We ran DFT (r2SCAN) on a Mn atom occupying a Si lattice site in 3C-SiC (in its lowest form at each charge) (remark: not checked against measurements) and found that its lowest principal elastic dipole moment at charge 0 (positive sign: defect expands the lattice) is 1.4 eV, its middle principal value of the elastic dipole tensor Pij at q = 0 (positive = expands the crystal) is 1.4 eV and its maximum eigenvalue of the elastic dipole tensor Pij for q = 0 (positive = expansive) is 8.1 eV.

When a defect pair of interstitial H and interstitial H in rhombohedral LaAlO3 (space group R-3c, rhombohedral) (in its lowest form at each charge) is calculated with DFT (r2SCAN) (remark: rough, as the host's stress is far from linear; not checked against measurements), the lowest principal elastic dipole moment at charge 0 (positive sign: defect expands the lattice) is 2.9 eV, the middle principal value of the elastic dipole tensor Pij at q = 0 (positive = expands the crystal) is 11.7 eV and the maximum eigenvalue of the elastic dipole tensor Pij for q = 0 (positive = expansive) is 15.6 eV.